First-principles data

Ge5Si11 in Cm, (001) surface, ending in half a plane of Ge over Si, Si, Ge, Si, Si, Si, Si, Si and Si, from the bulk band edges by DFT-r2SCAN → conduction band minimum below the vacuum level 4.10 eV
LuBi(BO3)2 in No. 148, point defect V_B by DFT-HSE06 (remark: further charges may be stable) → E(1+/2+) - E_VBM 0.62 eV, E_CBM - E(1+/2+) 4.63 eV, E(1-/1+) - E_VBM 1.58 eV, E_CBM - E(1-/1+) 3.67 eV, E(3-/1-) - E_VBM 1.89 eV, E_CBM - E(3-/1-) 3.36 eV
olivine Mn2GeS4 (100) surface, terminated by Mn over 2 S, from the bulk band edges by DFT-HSE06 → valence band maximum below the vacuum level 6.62 eV
HoAsO4 in I41/amd, self-trapped hole by DFT-r2SCAN → energy gain of the trapped state over the delocalized state 0.62 eV, trap level above the valence band edge 1.90 eV, lattice deformation energy 1.28 eV, hopping activation energy Ea 0.10 eV
triclinic CaSi2O5, point defect Si_i, growth conditions giving the lowest defect formation energy by r2SCAN with HSE06 band edges → formation energy in the -2 charge state with the Fermi level at the valence band maximum 17.72 eV
arsenopyrite-type RuSbS, point defect O_S by r2SCAN with HSE06 band edges (remark: further charges may be stable) → E(1-/0) - E_VBM 1.23 eV, E_CBM - E(1-/0) 0.31 eV, E(2-/1-) - E_VBM 1.39 eV, E_CBM - E(2-/1-) 0.15 eV
Rb2C6O4Br2·2H2O (101) surface in No. 14, terminated by Br over half a layer of H and O by r2SCAN+rVV10 → position of filled surface states above the valence band edge 0.25 eV, half the trace of the surface stress tensor (tensile positive) 0.1 N/m
WO3 in Pbcn, (110) surface, ending in WO0.5 (out of WO) over 0.5 O (out of WO) and 2 O, from the bulk band edges by DFT-r2SCAN → conduction band minimum below the vacuum level 6.56 eV [lab value: WO3 (P21/c): electron affinity 6.4 eV]
AgCd2GaSe4 in No. 121, point defect Co_Ga, growth conditions giving the lowest defect formation energy by r2SCAN+rVV10 with HSE06 band edges → defect formation energy with EF halfway between the VBM and CBM 0.77 eV
BeGeN2 in No. 33, point defect N_Ge by DFT-HSE06 → E(0/1+) - E_VBM 1.95 eV, E_CBM - E(0/1+) 3.08 eV, E(1-/0) - E_VBM 2.82 eV, E_CBM - E(1-/0) 2.21 eV
beta-gallium(III) oxide in No. 12, Al_Ga-In_Ga pair by DFT-r2SCAN → complex binding energy ((Al_Ga-In_Ga)^{0} formed from Al_Ga^{0} + In_Ga^{0}, energy released on pairing) 0.03 eV
yttrium nitrate (101) surface in No. 14, terminated by half a layer of O over half a layer of N2O4, YO, half a layer of O and NO, from the bulk band edges by DFT-HSE06 → valence band maximum below the vacuum level 9.39 eV
CoNi5 (001) surface in No. 123, terminated by Ni over Ni, Ni and Co by DFT-r2SCAN → E_vac − EF 4.99 eV
Si, Ti migration by the interstitial mechanism, diamond-cubic, charge +1, unpaired electrons: 3 by RPA+ on HSE06's orbitals → migration barrier in all three dimensions 1.96 eV
Ag2CdGeTeSe3 in No. 8, point defect V_Te, growth conditions giving the lowest defect formation energy by r2SCAN+rVV10 with HSE06 band edges (remark: further charges may be stable) → defect formation energy with EF halfway between the VBM and CBM 1.48 eV
Cs2CoF6 in Fm-3m, (331) surface, ending in 2 F over Cs by r2SCAN+U → out-of-plane displacement of outer fluorine atoms (positive away from the slab centre) -0.13 Å